The neutral Hf_Ta defect (site 1 of 3) in Ta3ZrHf2N6 (space group P3m1) (periodic cell with 48 atoms) was studied in r2SCAN+D3(BJ), where its N(E) within ~0.4 eV of E_F equals 0.285 states/eV per atom.

A neutral In vacancy in InAs (space group P3m1) (36-atom cell) was studied in r2SCAN+D3(BJ) (remark: doubtful: the moment doesn't fit the electron count, so bands are partly filled on this k-mesh), where its total spin magnetic moment of the cell equals 0.869 Bohr magnetons and its largest local spin magnetic moment μ_spin equals 0.073 Bohr magnetons.

Within PBE, the N_S defect in AuKS (space group Cmcm) (1-in-8 replacement) is found to have a calculated widest band gap in the vicinity of the Fermi level of 1.182 eV and a calculated electronic gap between occupied and empty levels of 0.724 eV.

Within HSE06@PBE, a (111) slab of antifluorite K2Te (slab thickness = 19.0 Å) is found to have a conduction band minimum below the vacuum level of 1.28 eV.

Within AM05, the F_N defect (next to 2 Hf and 4 Ti) in ordered Hf1.5Ti0.5CN (space group P4mm) (1-in-8 replacement) (remark: doubtful: it includes the strain energy of another functional's geometry) is found to have a substitution energy E_sub of -0.56 eV.

A (100) film of RuCoGeSi (about 14 Å thick (on the ordered crystal's own axes)) was studied in PBE, where its calculated energy band gap equals 0.00 eV.

gamma-In2Se3 (space group P61) was studied in SCAN, where its calculated widest band gap in the vicinity of the Fermi level equals 1.444 eV and its calculated electronic gap between occupied and empty levels equals 1.444 eV. When In2Se3 (P61) is measured, the band gap is 1.81 eV (γ).

A (11-20) slab of ZnSiN2 (space group R3m) (slab thickness = 4.6 Å) was studied in PBE, where its ionisation energy equals 5.55 eV.